[r²SCAN + SOC] Na₂Ge₂Se₅ in Pna2₁: SOC-corrected r2SCAN band gap = 1.87 eV
[r²SCAN + SOC] LiZr₂(AsO₄)₃ in R3̄c: SOC-corrected r2SCAN band gap = 4.63 eV
[r²SCAN + SOC] AsOBr in C2: SOC-corrected r2SCAN band gap = 2.93 eV
[r²SCAN + SOC] C₁₂H₁₀Br₂CdN₄S₄ in P2₁2₁2: SOC-corrected r2SCAN band gap = 2.56 eV
[r²SCAN + SOC] C₈H₁₆Cu₄I₄S₄ in P4/n: SOC-corrected r2SCAN band gap = 1.74 eV
[r²SCAN + SOC] TaMnRhGa in F4̄3m: SOC-corrected r2SCAN band gap = 0.15 eV
[r²SCAN + SOC] C₁₂H₁₈N₄O₆U in P1̄: SOC-corrected r2SCAN band gap = 1.88 eV
[r²SCAN + SOC] Mg₂NH in I4₁/amd: SOC-corrected r2SCAN band gap = 3.19 eV